Calculated properties

Q: What does PBE+D3(BJ) give for Ge2I4LaY3 (No. 6)?
A: The formation energy is -1.45 eV/atom.

Task: estimate the DFT (r2SCAN) result for ellisite (AsS3Tl3).
Answer: formation energy -0.40 eV/atom

Q: What does DFT-PBE give for CoFe2Ni (No. 63)?
A: The formation energy is -0.01 eV/atom.

Q: What does PET-OMat-S (machine-learned potential) give for AsBrTa (No. 160) (remark: doubtful: it includes the strain energy of another functional's geometry)?
A: The formation energy is -0.38 eV/atom.